{"formula": "interstitial P in amorphous Ru₇₀Ta₃₀", "case": "relaxed from the largest voids, site-averaged", "xc": "DFT-r2SCAN", "remark": "a learned potential made the glass", "QB(P), relaxed site [e]": -0.53, "Bader volume of P at its equilibrium site [Å3]": 12.6, "magnetic moment of P at rest (not at a saddle point) [μB]": 0, "nearest-neighbor distance of P in the relaxed structure [Å]": 2.27}
{"formula": "cubic InP", "sg": "F4̄3m, no. 216", "case": "vacancy–Si defect pair (VP–SiIn), charge 0, atom: P with 1 Si at 2.34 Å and 3 In at 2.57 to 2.59 Å, 2.3 Å from the defect", "xc": "DFT-r2SCAN", "remark": "the vacancy's electrons may be shared out unevenly", "QTAIM atomic charge of P in the ground state [e]": -0.97, "defect-induced change in the Bader charge on phosphorus [e]": -0.15}